initially bare α-Al2O3(0001), after replacing 5.1 O per nm² by 2 Br each, 1.37 nm² cell by r²SCAN+rVV10 (remark: a rebuilt layer, which a real surface needn't reach; from a provisional projection) -> mean ICOHP of the intact back bonds to O before the modification (surface Al bonded to 1 Br of the added atoms) -5.53 eV, mean ICOHP of the intact back bonds to O after the modification (surface Al bonded to 1 Br of the added atoms) -5.09 eV